{"compound": "rhombohedral mercury tungsten fluoride (HgWF6)", "space_group": "R-3, rhombohedral", "system": "no spin", "method": "r2SCAN+rVV10", "volume [Å3/atom]": 17.9}